Computed values

We ran PBEsol (partly with r2SCAN force constants) + T-matrix and Boltzmann transport on Nb on In's site in ZnInGaO4 (space group R3m) (ordered model, charge +2, no free-carrier scattering, 1e20 defects/cm³, averaged over directions) (remark: the same calculation in r2SCAN missed its lab check on dopants that give free carriers; the defect's scattering is probably a little low; the change in the bonds probably reaches beyond the atoms calculated; the real, disordered material conducts heat much less well) and found that its κ_L (300 K, defect IFC perturbation only) is 18.6 W m-1 K-1.